Ca₂SnTeO₆ in C2/m, +1.5% (001) biaxial strain, out-of-plane dimension fixed by DFT-PBE (remark: doubtful) => hole mass (harmonic mean over directions) 1.133 m_e, energy relative to the unstrained cell 5.038 meV/atom
YScAlN₃ in C2/m, at a pressure of 6 GPa by SCAN => hole mass (harmonic mean over directions) 0.420 m_e
Tl₃As₅O₉ in P31m by mBJ (remark: doubtful) => hole mass (harmonic mean over directions) 2.815 m_e
GeBiSbS₄ in R3m by rev-vdW-DF2 (remark: doubtful: the gap is so narrow that the bands may be inverted) => hole mass (harmonic mean over directions) 0.493 m_e
K₂MgHfO₄ in C2/m, +1% [001] uniaxial strain by DFT-PBEsol => hole mass (harmonic mean over directions) 2.019 m_e, energy relative to the unstrained cell 0.560 meV/atom, uniaxial stress, positive in tension 1.519 GPa
SnGeSeS₃ in P1, -1.5% [001] uniaxial strain by DFT-PBE (remark: doubtful) => hole mass (harmonic mean over directions) 0.834 m_e
YScGaN₃ in Imm2 by BLYP => hole mass (harmonic mean over directions) 0.663 m_e
Zn₆GaAl₃O₁₂ in Cm, +2% (001) biaxial strain, out-of-plane dimension fixed by DFT-PBEsol => hole mass (harmonic mean over directions) 1.176 m_e, energy relative to the unstrained cell 9.329 meV/atom, mean in-plane stress, positive in tension 7.137 GPa
Al2InGaO6 in R3 by DFT (LDA) (remark: doubtful) => hole mass (harmonic mean over directions) 1.706 m_e
anatase-type SnO₂ in I4₁/amd, -4.5% (100) biaxial strain, out-of-plane dimension fixed by DFT-PBEsol (remark: doubtful) => hole mass (harmonic mean over directions) 2.365 m_e
Ca₂PI in R3̄m, +2.4% [112̄0] uniaxial strain by PBE+D3 => hole mass (harmonic mean over directions) 0.690 m_e, energy relative to the unstrained cell 3.268 meV/atom, uniaxial stress, positive in tension 1.523 GPa
LaScO3 in R-3c, at 2 GPa by DFT (LDA) => hole mass (harmonic mean over directions) 0.806 m_e
Pb₂ZrTiO₆ in Amm2, (001) biaxial strain, ε = +1.5% by DFT-PBEsol => hole mass (harmonic mean over directions) 0.576 m_e, energy relative to the unstrained cell 3.706 meV/atom, mean in-plane stress, positive in tension 3.151 GPa
BaAl₂ZrO₆ in R32 by DFT-PBE => hole mass (harmonic mean over directions) 1.111 m_e
Ba₂HfPbO₆ in P4/mmm by DFT-PBEsol (remark: doubtful: the gap is so narrow that the bands may be inverted) => hole mass (harmonic mean over directions) 1.443 m_e
K₂CuSb in Cmcm by mBJ => hole mass (harmonic mean over directions) 2.014 m_e
theta-Al₂O₃, +1.6% [010] uniaxial strain by AM05 => hole mass (harmonic mean over directions) 4.269 m_e
SrCaGaTaO₆ in I4̄, (001) biaxial strain, ε = +1.2% by DFT-r2SCAN (remark: doubtful) => hole mass (harmonic mean over directions) 1.852 m_e
Pb₃ZrTi₂O₉ in P4mm by DFT-r2SCAN (remark: doubtful: it relaxed to a cell whose proportions differ from the given one's by over 8%) => hole mass (harmonic mean over directions) 0.547 m_e
LaYTa₂O₈ in P2, (001) biaxial strain, ε = +0.8% by DFT-PBE => hole mass (harmonic mean over directions) 2.442 m_e, energy relative to the unstrained cell 0.881 meV/atom, mean in-plane stress, positive in tension 1.576 GPa
ordered Ga₀.₇₅Al₀.₂₅N in P3m1 by DFT-r2SCAN => hole mass (harmonic mean over directions) 0.579 m_e
ordered MoSe₀.₂₅S₁.₇₅ in Cm, (001) biaxial strain, ε = +0.75% by GFN1-xTB (tight binding) (remark: doubtful: it relaxed to a cell whose proportions differ from the given one's by over 8%) => hole mass (harmonic mean over directions) 1.247 m_e, energy relative to the unstrained cell 0.610 meV/atom, mean in-plane stress, positive in tension 0.693 GPa
Fe₂GeS₂Se in Pc, -2.4% strain along the [001] axis, no transverse cell relaxation by AM05 (remark: doubtful) => hole mass (harmonic mean over directions) 0.532 m_e
ordered MoSe₁.₇₅Te₀.₂₅ in Cm by GFN1-xTB (tight binding) => hole mass (harmonic mean over directions) 2.413 m_e
PbZnNCl in P3m1, (0001) biaxial strain, ε = +3% by DFT (LDA) => hole mass (harmonic mean over directions) 1.217 m_e
MgZnAl4O8 in F-43m by PBE+D3 => hole mass (harmonic mean over directions) 1.045 m_e
Be₃HgS₂Te₂ in R3m by vdW-DF-cx => hole mass (harmonic mean over directions) 0.327 m_e
CdHgPBr in Pmm2, at a pressure of 6 GPa by DFT-PBEsol => hole mass (harmonic mean over directions) 0.707 m_e
t-ZrO₂ by DFT-PBEsol (remark: doubtful) => hole mass (harmonic mean over directions) 1.555 m_e
Sc₂InGaS₆ in R3 by DFT-PBEsol (remark: doubtful) => hole mass (harmonic mean over directions) 0.736 m_e
Hf2ZrTiO8 in Pmm2, at 1.5 GPa by DFT (LDA) => hole mass (harmonic mean over directions) 1.585 m_e
Rb2ScAgBr6 in Fm-3m, +4.5% biaxial strain in the (111) plane by DFT-PBE => hole mass (harmonic mean over directions) 0.770 m_e, energy relative to the unstrained cell 12.07 meV/atom, mean in-plane stress, positive in tension 1.205 GPa